r²SCAN+rVV10 gives monoclinic BiPd2ZrS6 [P21/c] a ΔE_f of -0.8 eV atom⁻¹. r²SCAN+rVV10 predicts that monoclinic Al2Te5 [C2/m] has a theoretical density of 5.05 g/cm^3, a ΔE vs. competing phases of -8 meV atom⁻¹ and an atomisation energy per atom of 3.24 eV atom⁻¹. r2SCAN meta-GGA predicts that the (001) face of tetragonal HfMnSiH [P4/nmm] has a vacuum work function of 3.9 eV. r2SCAN meta-GGA predicts that the (310) face of tetragonal Ti4MnC5 [I4/m] has a γ_surf of 1.7 J/m^2. r2SCAN meta-GGA gives triclinic La4Zn5P [P-1] a net magnetic moment μ of 0.0 μ_B/atom. DD-RSH-CAM with spin-orbit coupling gives monoclinic NaSbO3 (sodium antimonate) [C2/c] a calculated bandgap energy of 6.8 eV. In the lab, NaSbO3 (ilmenite, R-3) shows a band gap of 3.6 eV. r2SCAN meta-GGA gives LaLuMg2 [Fm-3m] a theoretical density of 5.27 g/cm^3, an atomisation energy per atom of 3.00 eV atom⁻¹ and a DOS(E_F) of 1.04 per eV per atom. r²SCAN+rVV10 predicts that orthorhombic Cu6InP3 [Pmm2] has a theoretical density of 6.42 g/cm^3, a ΔE vs. competing phases of 35 meV atom⁻¹, an atomisation energy per atom of 3.91 eV atom⁻¹ and a DOS(E_F) of 0.30 per eV per atom. r2SCAN meta-GGA gives tetragonal ThFeCH [P42/mmc] a mean atomic volume of 13 Å³ per atom. r2SCAN meta-GGA gives tetragonal Ta4Si3 [I4/mcm] a net magnetic moment μ of 0.0 μ_B/atom. r2SCAN meta-GGA predicts that orthorhombic WReC2 [Imm2] has a mean atomic volume of 10 Å³ per atom. r2SCAN meta-GGA predicts that LiReO4 [C2221] has a net magnetic moment μ of 0.0 μ_B/atom. r²SCAN+rVV10 predicts that GeV2Se5 [Pm] has a mean atomic volume of 22 Å³ per atom. r²SCAN+U gives orthorhombic MgTi2O4 [Imm2] a calculated smallest direct band-gap energy E_g,dir of 1.53 eV. r²SCAN+DMFT at 600 K with a fixed double counting, paramagnetic gives Fe2Rh3Si [P2/m] a paramagnetic DMFT band gap of 0.0 eV, a largest DMFT instantaneous local moment m_inst along the spin quantisation axis of 2.85 μB and a maximum persistent local moment μ_loc (one Cartesian component, paramagnetic DMFT) of 2.62 μB. HSE06 hybrid DFT predicts that orthorhombic BeCN2 [Pbcm] has a calculated bandgap energy of 2.6 eV.